formula  system  method  remark  result
near-interface Ti_Ga plus H in an a-Al$_2$O$_3$/a-InGaZnO$_4$ stack  2.2 Å into the amorphous InGaZnO4 from interface 1  HSE06  one site in one model; not checked against measurements  ΔE$_{pass}$ relative to H$_2$ molecules, E$_F$ at mid-gap of a-InGaZnO$_4$ (negative = exothermic) -1.91 eV
missing O atom with 2 H atoms added, near the boundary of amorphous SiO$_2$ on amorphous InGaZnO$_4$  0.3 Å into the amorphous SiO2 from interface 1  HSE06  one site in one model; a nearby site is lower; a lower state of another sort isn't counted; the passivant doesn't stay bonded at the defect; its depth differs with its charge; not checked against measurements  ΔE$_{pass}$ relative to H$_2$ molecules, E$_F$ at mid-gap of a-InGaZnO$_4$ (negative = exothermic) -2.40 eV
near-interface Al_In plus H in an a-HfO$_2$/a-In$_3$GaZn$_2$O$_8$ stack  1.5 Å into the amorphous In3GaZn2O8 from interface 1  HISS  one site in one model; the passivant doesn't stay bonded at the defect; its depth differs with its charge; not checked against measurements  ΔE$_{pass}$ relative to H$_2$ molecules, E$_F$ at mid-gap of a-In$_3$GaZn$_2$O$_8$ (negative = exothermic) -2.17 eV
a Ge dangling bond (backed by three Ge) with added H near the interface of Al2O3 on Ge(001)  0.5 Å into the Ge from interface 2, the lower (001) face of Ge against Al2O3  HISS  one site in one model; a lower structure may be missing; not checked against measurements  energy change on passivation, with atoms exchanged with H$_2$ molecules and the Fermi level at the centre of the germanium band gap (negative if energy is released) -0.73 eV
missing O atom with H added, near the boundary of amorphous Al$_2$O$_3$ on amorphous In$_3$GaZn$_2$O$_8$  0.4 Å into the amorphous In3GaZn2O8 from interface 1  r²SCAN  one site in one model; a lower structure may be missing; the passivant doesn't stay bonded at the defect; its depth differs with its charge; not checked against measurements  ΔE$_{pass}$ relative to H$_2$ molecules, E$_F$ at mid-gap of a-In$_3$GaZn$_2$O$_8$ (negative = exothermic) -1.14 eV
near-interfacial C DB (three back bonds to Si) with added H in model 2 of a stack of SiO$_2$ on {0001}-oriented 4H-SiC  1.0 Å into the 4H-SiC from interface 2, the C face, (000-1), of 4H-SiC against SiO2  HISS  one site in one model; a lower structure may be missing; the same calculation in HSE06 missed its lab check  reaction energy of defect passivation against molecular H$_2$, with the Fermi level half the band gap above the 4H-SiC valence band edge (positive if endothermic, negative if exothermic) -2.14 eV
an O vacancy with added H near the interface of amorphous HfO2 on amorphous InGaZnO4  0.0 Å into the amorphous HfO2 from interface 1  r²SCAN  one site in one model; includes a wider rearrangement of the stack; a lower structure may be missing; the passivant doesn't stay bonded at the defect; its depth differs with its charge; not checked against measurements  ΔE$_{pass}$ relative to H$_2$ molecules, E$_F$ at mid-gap of a-InGaZnO$_4$ (negative = exothermic) -1.67 eV
H-decorated Al_In defect in the near-interface region of a-Al$_2$O$_3$ on bixbyite In$_2$O$_3$(001)  1.1 Å into the bixbyite In2O3 from interface 1  HSE06  one site in one model; not checked against measurements  energy change on passivation, with atoms drawn from or returned to molecular H$_2$ and the Fermi energy at the bandgap center of bixbyite-phase In$_2$O$_3$ (negative if energy is released) -2.54 eV